Computed values

orthorhombic Na2B2S5 (space group Pnma) by DFT-r2SCAN -> closest B–S contact distance 1.77 Å, closest Na–S contact distance 2.83 Å